DFT results

* hexagonal HfV₅N₆ (P-6m2): DFT (PBEsol) elastic stiffness constant C33 715.0 GPa, elastic stiffness constant C44 172.5 GPa, Poisson's ratio from the Hill-averaged bulk and shear moduli 0.249, longitudinal sound speed in the polycrystalline material 8.579 km s⁻¹, polycrystalline transverse sound velocity 4.957 km s⁻¹, θD from elastic constants 792.6 K
* trigonal MgZnSSe (P3m1): DFT (PBEsol) elastic stiffness constant C33 98.44 GPa, elastic stiffness constant C44 16.82 GPa, Poisson's ratio from the Hill-averaged bulk and shear moduli 0.347, longitudinal sound speed in the polycrystalline material 4.903 km s⁻¹, polycrystalline transverse sound velocity 2.375 km s⁻¹, θD from elastic constants 281.3 K
* rhombohedral magnesium metastannate (MgSnO₃) (R32): DFT (PBEsol) elastic stiffness constant C33 259.8 GPa, elastic stiffness constant C44 79.29 GPa, Poisson's ratio from the Hill-averaged bulk and shear moduli 0.283, longitudinal sound speed in the polycrystalline material 6.857 km s⁻¹, polycrystalline transverse sound velocity 3.771 km s⁻¹, θD from elastic constants 557.5 K
* Na2TaNbO6 (P4/mmm): DFT (PBE) elastic stiffness constant C33 423.1 GPa, elastic stiffness constant C44 76.82 GPa, Poisson's ratio from the Hill-averaged bulk and shear moduli 0.260, longitudinal sound speed in the polycrystalline material 7.775 km s⁻¹, polycrystalline transverse sound velocity 4.429 km s⁻¹, θD from elastic constants 630.1 K
* tetragonal K₂PtH₄ (I4/mmm): DFT (PBEsol) elastic stiffness constant C33 36.66 GPa, elastic stiffness constant C44 8.98 GPa, Poisson's ratio from the Hill-averaged bulk and shear moduli 0.290, longitudinal sound speed in the polycrystalline material 2.820 km s⁻¹, polycrystalline transverse sound velocity 1.534 km s⁻¹, θD from elastic constants 196.0 K
* CdZnTe2 (P3m1): DFT-LDA elastic stiffness constant C33 94.07 GPa, elastic stiffness constant C44 15.96 GPa, Poisson's ratio from the Hill-averaged bulk and shear moduli 0.327, longitudinal sound speed in the polycrystalline material 3.541 km s⁻¹, polycrystalline transverse sound velocity 1.795 km s⁻¹, θD from elastic constants 192.0 K
* W3MoSe8 (P-6m2): GFN1-xTB (tight binding) elastic stiffness constant C33 76.30 GPa, elastic stiffness constant C44 13.66 GPa
* trigonal SnSeTe (P3m1): DFT-LDA elastic stiffness constant C33 75.29 GPa, elastic stiffness constant C44 12.37 GPa